First-principles data

Formula & Symmetry & Case & Theory & Remark & Isotropic ²⁷Al hyperfine coupling a [MHz] & Axial ²⁷Al hyperfine coupling b (A∥ = a + 2b) [MHz] \\
\hline
wurtzite AlN & P63mc & Hf on Al's site next to a vacancy of N, charge -1, spin 1/2, about C1 symmetry, nucleus: Al with 3 N at 1.93 to 1.96 Å, 2.84 Å from the atom with the most spin & PBEsol on HSE06 geometries & the isotropic part lacks core polarization & 182 & 12.7 \\
theta-alumina & C2/m & Mg_Al-F_O complex, charge -1, spin 1/2, on the O site with 3 Al at a mean 1.83 Å and the Al site with 6 O at a mean 1.93 Å, about C1 symmetry, nucleus: Al with 6 O at 1.78 to 2.04 Å, 3.23 Å from the atom with the most spin & r2SCAN on HSE06 geometries & this charge is never the stable one; the isotropic part lacks core polarization & 79.0 & 2.63 \\